Simulation summary

We ran transition-state theory on HSE06-D3(BJ)//r2SCAN+rVV10 on the reaction O-H* + MoO2Cl2 → O-MoO2Cl* + HCl on amino-functionalized HfO₂(001) (monoclinic phase, μ-NH₂ coverage 3.8/nm², μ-OH coverage 3.8/nm²) (1.06 nm² cell, gas at 10 Pa) (remark: r2SCAN+rVV10 missed its lab check on sticking probabilities; a lower path may exist; the adsorbed product is no minimum; the products lie above the transition state; the saddle may be that of another motion; the slab has a lower form; with estimated vibrations) and found that its log10 of the net turnover frequency in s⁻¹ at 150 °C, neglecting competing reactions is -2.8, its log10 of the net turnover frequency in s⁻¹ at 250 °C, neglecting competing reactions is 0.2, its log10 of the net turnover frequency in s⁻¹ at 350 °C, neglecting competing reactions is 2.3 and its log10 of the net turnover frequency in s⁻¹ at 450 °C, neglecting competing reactions is 3.5.